Compound, Symmetry, Case, Functional, Result
ScRbO2, "I-42d, tetragonal", -, DD-PBE0, calculated maximum gap around the Fermi energy 6.462 eV; calculated HOMO-LUMO gap 6.462 eV
ZnK3F6, "I4/m, tetragonal", "F_i[0] center, 30-atom cell, from the pure elements", PBEsol, formation enthalpy 0.3 eV
AgAuYMg, "F-43m, cubic", -, MS1, density of states within about 0.2 eV of the Fermi energy 0.544 states/eV per atom; mean Fermi speed 6.703 10⁵ m/s
Mo2TiS3Se3, "Cm, monoclinic", -, rVV10, E_form -0.9 eV atom⁻¹